Computed values

formula	space group	case	functional	result
zinc-blende GaAs	F-43m	S on As's site next to interstitial H, charge 0, C3v symmetry	r2SCAN meta-GGA	bond length H-Ga (at the defect, 64-site cell, one k-point) 1.607 Å; mean distance from S to 3 Ga neighbours (for the defect's S, 64-site cell, one k-point) 2.384 Å; net spin moment 0 μB
CuAu-type In0.5Ga0.5As	-	H–S complex (H_i–S_As), In and Ga in alternate (001) planes (the real alloy is mostly random), charge 0, Cs symmetry	RPBE at r2SCAN's lattice	bond length H-Ga (at the defect, 64-site cell, one k-point) 1.630 Å; bond length S-Ga (at the defect, 64-site cell, one k-point) 2.383 Å